Computed values

formula & symmetry & case & functional & remark & result \\
\hline
C14 Be₂Mo & - & r²SCAN geometry & LAK & - & areal ballistic conductance for transport normal to the (0001) plane 0.557 ×10¹⁵ S/m²; areal ballistic conductance for transport normal to the (10-10) plane 0.408 ×10¹⁵ S/m²; areal ballistic conductance for transport normal to the (11-20) plane 0.420 ×10¹⁵ S/m²; areal ballistic conductance for transport normal to the (10-11) plane 0.451 ×10¹⁵ S/m² \\
BiPd₃ & Pmma & r2SCAN-optimized geometry, lattice parameters a > b > c & r2SCAN + SOC & - & areal ballistic conductance for transport normal to the (001) plane 0.447 ×10¹⁵ S/m²; areal ballistic conductance for transport normal to the (100) plane 0.333 ×10¹⁵ S/m²; areal ballistic conductance for transport normal to the (010) plane 0.296 ×10¹⁵ S/m²; areal ballistic conductance for transport normal to the (110) plane 0.312 ×10¹⁵ S/m²; areal ballistic conductance for transport normal to the (101) plane 0.437 ×10¹⁵ S/m²; areal ballistic conductance for transport normal to the (011) plane 0.387 ×10¹⁵ S/m² \\
δ-Ga₃Ni₅ & - & at the r2SCAN equilibrium geometry, lattice constants ordered c < a < b & r2SCAN + SOC & - & areal ballistic conductance for transport normal to the (111) plane 0.580 ×10¹⁵ S/m² \\
Y5Si3H & P63/mcm & r2SCAN structure & r2SCAN & a lower, magnetic state may exist & areal ballistic conductance for transport normal to the (0001) plane 0.299 ×10¹⁵ S/m²; areal ballistic conductance for transport normal to the (10-10) plane 0.194 ×10¹⁵ S/m²; areal ballistic conductance for transport normal to the (11-20) plane 0.195 ×10¹⁵ S/m²; areal ballistic conductance for transport normal to the (10-11) plane 0.265 ×10¹⁵ S/m² \\